crystal, symmetry, system, theory, remark, result
Bi2Au3KRb2, "R-3m, rhombohedral", "tellurium-for-bismuth substitution (Te_{Bi}), 1/8 substitution", DD-PBE0, "doubtful: the k-mesh, or the interpolation on it, may be too coarse", theoretical widest gap near the Fermi level 0.347 eV; net spin moment of the cell 1 μB; largest spin moment on one atom 0.122 μB
Mg3Pd, P63cm, "neutral Pd-on-Mg antisite (site 4 of 4), 24-atom cell", HSE06 hybrid DFT, -, density of states within about 0.4 eV of the Fermi level 0.364 states/eV per atom
Nb2O5 (niobium pentoxide), "P-1, triclinic", "cobalt-for-niobium substitution (Co_{Nb}), 1/8 substitution", HSE06 hybrid DFT, doubtful: it includes the strain energy of another functional's geometry, substitution energy 9.41 eV
Nb4CoNi5Al2, Amm2, -, DFT (PBEsol), doubtful: the cell and its end members may not have kept one structure, energy of mixing from Nb2Co3Al and Nb2Ni3Al in the P63/mmc structure -4.361 meV/atom